1. a-InGaZnO4 model prepared by cooling at 270 K/ps, O atom (of a hydroxyl; neighbours Ga at 2.06 Å (which has 5 O), Zn at 2.14 Å (5 O), In at 2.17 Å (6 O); H at 0.964 Å; 0.96 Å from the defect) at interstitial H (charge +1; as a hydroxyl; nearest metals Ga at 2.3 Å, In at 2.5 Å, Ga at 2.5 Å, Zn at 2.6 Å and Ga at 2.7 Å), convolved with a 1 eV broadening function, energies calibrated on the observed peak of ZnO: r2SCAN with half a core hole (remark: such values missed their lab check; a learned potential made the glass) O K-edge absorption onset at a cross section of 0.25 Mb 534.02 eV, absorption-weighted mean photon energy ⟨E⟩ at the O K edge from 528 to 548 eV 540.35 eV, O K-edge XANES peak energy (peak 1 of 3) 536.3 eV, photon energy of O K-edge absorption peak 2 of 3 540.9 eV, O K-edge absorption peak energy (3rd of 3 peaks) 544.5 eV